Computed values

Formula & System & Theory & Remark & Result \\
\hline
fluorinated bixbyite In2O3(111), with 3.4 F per nm² & ligand transfer F* + Si(CH3)4 → CH3* + SiF(CH3)3, which hands CH3 to a top In atom (originally bonded to 3 O and 3 F), 1.78 nm² cell & r2SCAN+rVV10 & this method missed its lab check on barriers & intrinsic barrier from the adsorbed state 1.64 eV; energy of the TS referenced to the separated reactants 1.25 eV; reverse barrier from the adsorbed products 1.55 eV; overall barrier including desorption (largest rise from any state to a later one) 1.64 eV \\
otherwise clean Ge(001)-2×1 & reaction BH2* → BH* + H* (decomposition of an adsorbed fragment; the group's H moves to a surface Ge atom that is two bonds from its site, and its B atom bonds to a surface Sn atom that is bonded to its site) at the two atoms of one dimer (Ge-BH2 and Sn-H), 2.56 nm² cell & rev-vdW-DF2//r2SCAN+rVV10 & r2SCAN+rVV10 missed its lab check on barriers; the surface rearranged as it relaxed & activation energy 1.66 eV; reverse activation energy 0.75 eV \\
otherwise H-covered Si(001)-2×1 & reaction SiH2Cl2(g) → SiHCl2* + H* (dissociative adsorption; SiHCl2 goes to the Ge atom and H to the Si atom) at the two atoms of one dimer (bare Si and bare Ge), 2.36 nm² cell & rev-vdW-DF2//r2SCAN+rVV10 & r2SCAN+rVV10 missed its lab check on barriers & forward reaction barrier from the adsorbed state 0.26 eV; apparent barrier referenced to separated reactants -0.10 eV; reverse activation energy 1.86 eV; E$_a$,overall (largest energy increase from any state to a later one) 0.26 eV \\
H-terminated Si(111) with one H per top-layer Si atom & etch step (*Si)SiBr3 + HF(g) + H2O(g) → *SiH + H2O(g) + SiBr3F(g) (HF breaking the last Si-Si back bond, with H2O as the proton's relay), 1.15 nm² supercell & HSE06-D3(BJ)//r2SCAN+rVV10 & r2SCAN+rVV10 missed its lab check on barriers; a higher saddle may lie on the way; the saddle covers only a later part of the step & intrinsic barrier from the adsorbed state 2.11 eV; energy of the TS referenced to the separated reactants 1.39 eV \\
low-cristobalite SiO$_2$(101) with 4.9 single silanol groups per square nanometre & reaction O-H* + HfCp2Cl2 → O-Hf(C5H5)2Cl* + HCl (first ligand exchange), 1.63 nm² supercell & rev-vdW-DF2//r2SCAN+rVV10 & r2SCAN+rVV10 missed its lab check on barriers & forward reaction barrier from the adsorbed state 0.54 eV; apparent barrier referenced to separated reactants -0.25 eV; reverse barrier from the adsorbed products 0.40 eV; overall energy barrier including desorption (largest rise from any state to a later one) 0.63 eV \\
amorphous HfO$_2$ with 6.7×10¹⁴ OH/cm² & reaction O-H* + BuCHCH2 → O-(BuCHCH2·H)* (BuCHCH2 = 1-hexene), surface cell area 1.19 nm² & ωB97M-V//r2SCAN+rVV10 & r2SCAN+rVV10 missed its lab check on barriers; one patch of a glass that a learned potential made & transition-state energy relative to the adsorbed state 2.17 eV; transition-state energy referenced to the reactants at infinite separation 1.23 eV \\
hydroxylated α-Al$_2$O$_3$(0001) surface (15.3 bridging OH nm⁻²) & reaction O-H* + Si2Cl6 → O-Si(SiCl3)Cl2* + HCl (first ligand exchange; SiCl3 = trichlorosilyl), 1.37 nm² supercell & r2SCAN+rVV10 & this method missed its lab check on barriers; a more strongly bound state lies off this path & forward reaction barrier from the adsorbed state 0.75 eV; overall energy barrier including desorption (largest rise from any state to a later one) 0.75 eV \\
amorphous Si$_3$N$_4$ with surface densities of 4.3 NH$_2$ and 4.3 NH per nm² & reaction N-H* + WF6 → N-WF5* + HF, surface cell area 1.16 nm² & optB88-vdW//r2SCAN+rVV10 & r2SCAN+rVV10 missed its lab check on barriers; its edge-sharing tetrahedra may be unusually reactive; one patch of a glass that a learned potential made; the adsorbed molecule has a nearly broken bond; the saddle may be that of another motion; the slab has a lower form & transition-state energy relative to the adsorbed state 0.72 eV \\
BPSG with an atomic ratio B:P:Si = 3:2:14 (modeled as Si$_{28}$B$_6$P$_4$O$_{75}$) & reaction B-O + HF → B-F + H-O of one molecule with one B-O bond, at the bond with the lowest-energy activated complex found & r2SCAN+rVV10 & barely checked against measurements; the glass is a bond-switching model; probably about 0.2 eV too low, to judge by coupled cluster on molecules; the molecule may have easier ways to react; the attacked bond doesn't fully break & activation energy E$_a$ from the lowest-energy pre-reaction state at the bond 1.01 eV \\
bare (100) face of TiN & reaction MoCp2H2 → C10H11Mo* + H* (by C-H scission, with the H going to the surface's N; MoCp2H2 = bis(cyclopentadienyl)dihydridomolybdenum), surface cell area 1.16 nm² & r2SCAN+rVV10 & this method missed its lab check on barriers; a higher saddle may lie on the way; crowded by its periodic images; the adsorbed molecule has a nearly broken bond & transition-state energy relative to the adsorbed state 1.27 eV \\
hydroxylated monoclinic ZrO$_2$($\bar{1}$11) with 4.5 bridging OH/nm² & reaction OH* + CF3COOH → O2CCF3* + H2O (surface group's replacement), 1.33 nm² supercell & RPBE//r2SCAN+rVV10 & not checked against measurements; a barrierless path may exist; a higher saddle may lie on the way; a lower path may exist; the product isn't quite the equation's; the saddle covers only a later part of the step & forward barrier from the beginning of the reaction path 0.25 eV; apparent barrier referenced to separated reactants -0.54 eV; reverse barrier from the adsorbed products 0.33 eV; overall energy barrier including desorption (largest rise from any state to a later one) 0.38 eV \\
bare Co(0001) & reaction WF6 → WF5* + F*, 0.84 nm² cell & RPBE//r2SCAN+rVV10 & r2SCAN+rVV10 missed its lab check on barriers; a higher saddle may lie on the way & transition-state energy relative to the adsorbed state -0.02 eV; transition-state energy referenced to the reactants at infinite separation 1.47 eV \\
fluorinated β-Ga$_2$O$_3$(010) with 11.6 F/nm² & ligand transfer F* + GeCl4 → Cl* + GeFCl3, which hands Cl to a top Ga atom (originally bonded to 3 F and 2 O), 1.37 nm² supercell & HSE06-D3(BJ)//r2SCAN+rVV10 & r2SCAN+rVV10 missed its lab check on barriers; the surface is metastable, as it has a lower form & intrinsic barrier from the adsorbed state 0.49 eV; energy of the TS referenced to the separated reactants -0.30 eV; reverse barrier from the adsorbed products 0.29 eV \\